Within r2SCAN+rVV10, (benzene)(1,3-cyclohexadiene)ruthenium adsorbed on W(110), with half a layer of O in threefold hollows (2×1) (molecular adsorbate, areal density 0.88 nm⁻²) (remark: partly dissociated, with a bond stretched by over 18%; at best metastable, as a reacted form is lower in r2SCAN+rVV10) is found to have a minimum Ru-W distance between adsorbate Ru and surface W of 2.74 Å, a minimum C-W distance between adsorbate C and surface W of 2.27 Å, a minimum Ru-O distance between adsorbate Ru and surface O of 2.23 Å, a minimum H-W distance between adsorbate H and surface W of 2.21 Å, a largest Δd(Ru-C) on adsorption of 1.795 Å and a largest change in carbon-carbon bond length on adsorption of 0.068 Å.